PBEsol ΔSCF on r2SCAN+rVV10 geometries predicts that a surface Ru atom (bonded to H and 9 Ru, and to C of the adsorbate; level with the adsorbate-free surface's top heavy atom; one of 2 alike) beside intact adsorbed NiCp2 on bare Ru(0001) (coverage 0.99 per nm²) (remark: its lab check passed, but had no case like this; partly dissociated, with a bond stretched by over 18%) has an EB(Ru 3d5/2) (EF = 0, calibrated to one experimental line) of 279.74 eV and a ΔEB(Ru 3d5/2) relative to the substrate line of -0.25 eV.